Calculated properties

1. double perovskite Ba2NiMoO6 (Fm-3m), temperature: 300: Boltzmann equation in the hybrid HSE06 phonon ⟨Γ/ω⟩ at room temperature (HSE06, BTE) 1.60 %, ratio of coherences' conductivity κ$_{C}$ to total lattice thermal conductivity at room temperature (Boltzmann equation, HSE06) 5.00 %
2. GdRh$_{4}$B$_{4}$ (No. 137), (211)-oriented surface: r²SCAN WF 4.3 eV
3. Nb5N6 (P63/mcm): r²SCAN minimum over directions of the phonon-limited resistivity ρ at room temperature (r2SCAN, with SOC correction if any) 142.91 μΩ·cm
4. P4O3 (Pnma): HSE06+D3 HSE06 maximum zone-center phonon frequency without the non-analytical term correction 844 1/cm, HSE06-calculated ratio of the strongest infrared line's strength to the summed strength of all lines 26 %, maximum IR mode intensity calculated with HSE06 363 km/mol per formula unit, total IR intensity per unit volume (HSE06) 11.40 km/mol per Å³, HSE06 frequency of the most intense IR mode 836 1/cm
5. Sc$_{3}$GeTe$_{2}$ (No. 70), (102)-oriented surface: r²SCAN surface energy γ 0.7 J/m^2
6. Pb$_{3}$SnTe$_{4}$ (No. 123), gap: own, wavelength: 589, thickness: 500: r²SCAN calculated absorption onset relative to the band gap 0.25 eV, calculated Kane parameter E$_{p}$ for the transition across the lowest direct bandgap 1.22 eV, refractive index at 589 nm 6.95, birefringence Δn at 589 nm 0.515
7. Zr3AlO (Pm-3m), (211) surface: PBEsol surface energy γ 1.7 J/m^2
8. Li$_{6}$BaPt$_{6}$ (No. 71): r²SCAN atomic volume 17 Å³/atom
9. Mn$_{2}$Pd$_{9}$Sb (No. 123): r²SCAN maximum magnetic moment on an individual atom 4.18 Bohr magnetons, μ_0M_s 0.61 T, magnitude of the spin polarization at the Fermi level 20 %, lowest energy among non-FM spin configurations, referenced to FM 5 meV per magnetic atom
10. sodalite-type tetracalcium trialuminate: r²SCAN largest squared coupling factor of the longitudinal thickness mode 1.7 %, maximum longitudinal piezoelectric coefficient d$_{33}$ 4.9 pC/N, highest longitudinal piezoelectric stress constant 0.39 C/m2, largest thin-film transverse piezoelectric coefficient e31,f 0.40 C/m2, piezoelectric voltage coefficient g$_{33}$ along the direction of its maximum 83.4 mV m/N, (e$_{31}$,f²/ε)_max 2.7 GPa
11. Hg3GeO4 (P1): r²SCANh static dielectric constant ε$_{0}$ 9
12. MnPtZn2 (Fm-3m): Meep, on r²SCAN image contrast of the mask's dense lines 94.4 %, mask's best-focus shift between two pitches 7.5 nm
13. Mn$_{3}$Nb$_{6}$O$_{11}$ (No. 164): r²SCAN total magnetic moment per atom 0.0 Bohr magnetons per atom
14. Ga5P3Te3 (Cm): r²SCAN calculated direct gap E$_{g}$^dir 0.91 eV
15. Mg$_{3}$Zn$_{2}$Ga$_{3}$ (No. 63), (001)-oriented surface: r²SCAN surface energy γ 0.8 J/m^2
16. CeRu2Si2 (I4/mmm): r²SCAN+rVV10 mass per unit volume 7.79 g cm⁻³, decomposition energy (negative if stable) -155 meV/atom, cohesive energy per atom 6.40 eV per atom, density of states at the Fermi level 0.64 per eV per atom
17. Ca2BN (P21/c), temperature: 300: Boltzmann equation in PET-MAD, on a structure that the potential relaxed and DFT didn't phonon ⟨Γ/ω⟩ at room temperature (MLIP, BTE) 1.35 %, MLIP-BTE fraction of phonon thermal conductivity arising from intermode tunneling at room temperature 2.77 %, Γ$_{4ph}$/Γ$_{total}$ of heat-carrying modes (300 K, BTE, ML potential) 6.0 %, phonon mean-free-path at a normalised accumulated thermal conductivity of 0.5 at room temperature (Peierls–Boltzmann equation, ML interatomic potential) 25.9 nm
18. Ca$_{3}$CdO$_{4}$ (No. 65): perturbation theory (r²SCAN) high-frequency dielectric constant ε$_{∞}$ used in the AMSET calculation 3.9
19. Ba$_{4}$PdO$_{6}$ (No. 167): HSE06 lattice thermal conductivity (LTC) along the highest-LTC direction, HSE06-BTE, 300 K 3.08 W m-1 K-1
20. CuMn$_{2}$S$_{4}$ (No. 227), (111)-oriented surface: r²SCAN WF 4.5 eV
21. Hf$_{3}$Sn (No. 63), (221)-oriented surface: r²SCAN surface energy γ 1.6 J/m^2
22. Li2CuW2O8 (P-1): r²SCAN+U (remark: without scattering by spins) κ$_{ph}$,a (300 K, r2SCAN+U BTE) 5.18 W m-1 K-1, b-axis lattice thermal conductivity κ$_{l}$ at room temperature from Boltzmann transport theory at the r²SCAN+U level 5.22 W m-1 K-1, c-axis lattice thermal conductivity at room temperature from the Boltzmann transport equation with r2SCAN+U 4.35 W m-1 K-1, r2SCAN+U Boltzmann-transport lattice thermal conductivity κ$_{l}$ along the highest-κ direction at room temperature 6.23 W m-1 K-1, average lattice thermal conductivity of the isotopically pure crystal at room temperature (BTE, r2SCAN+U) 4.72 W m-1 K-1
23. Hf$_{2}$Sb$_{3}$Te (No. 8): r²SCAN+rVV10 intermediate principal plasma energy normalized to the largest 0.89, solar absorptivity of a planar surface 53 %, light transmittance τ$_{v}$ of a layer of thickness 10 nm under daylight illumination 22 %, quasi-static Q$_{LSPR}$ (−ε$_{1}$/ε$_{2}$) at 633 nm 0.00, reflectance at 633 nm 45 %, variation of reflectance R with polarisation at 633 nm 6 points
24. Al$_{10}$Si$_{2}$O$_{19}$ (No. 6): r²SCAN mass per unit volume 3.02 g cm⁻³, decomposition energy (negative if stable) 75 meV/atom, cohesive energy per atom 6.38 eV per atom; vs lab value: Al5SiO9.5 (alloy, mullite, Pbam): density = 3.1 g/cm³ (single crystal, 298 K)